First-principles data

When Ga₂AlLi₃O₆ (C2/m) is calculated with SevenNet-0 (machine-learned potential), the formation energy from the elements is -2.25 eV per atom.

When Al₃Cu₂RhScZr₂ (Amm2) is calculated with MACE-MPA-0 (machine-learned potential), the formation energy from the elements is -0.61 eV per atom.

When ZrHfAg₂Sc₂S₈ (C2/m) is calculated with WC (remark: doubtful: it includes the strain energy of another functional's geometry), the formation energy from the elements is -1.44 eV per atom.

When Ca4Ir2Rh2AlGa (C2) is calculated with HSE, the formation energy from the elements is -0.66 eV per atom.